{"formula": "C2H8Cl5Hg2N", "sg": "#14", "xc": "r²SCAN+rVV10", "mean electron mass [m_e]": 0.77}
{"formula": "AgY3Ca3S8", "sg": "#166", "xc": "r²SCAN", "mean electron mass [m_e]": 0.51}
{"formula": "MoCrCsF6", "sg": "#15", "xc": "r²SCAN+U", "mean electron mass [m_e]": 27.00}
{"formula": "TiCrCs2S4", "sg": "#70", "xc": "r²SCAN+rVV10", "mean electron mass [m_e]": 1.80}
{"formula": "BiCa3As", "sg": "#59", "xc": "r²SCAN+rVV10", "mean electron mass [m_e]": 0.53}
{"formula": "Li5NaF6", "sg": "#12", "xc": "r²SCAN", "mean electron mass [m_e]": 0.81}
{"formula": "C11H18Cl2N4OPdS", "sg": "#2", "xc": "r²SCAN+rVV10", "mean electron mass [m_e]": 3.90}
{"formula": "Ta2CrO5N", "sg": "#1", "xc": "r²SCAN+U", "mean electron mass [m_e]": 1.30}
{"formula": "C26H36B10O8", "sg": "#2", "xc": "r²SCAN+rVV10", "mean electron mass [m_e]": 6.30}
{"formula": "UAc2K2S6", "sg": "#12", "xc": "r²SCAN+rVV10", "mean electron mass [m_e]": 9.80}
{"formula": "KN2SO2F5", "sg": "#11", "xc": "r²SCAN+rVV10", "mean electron mass [m_e]": 4.20}
{"formula": "Ba7H12Cl2", "sg": "#174", "xc": "r²SCAN", "mean electron mass [m_e]": 1.70}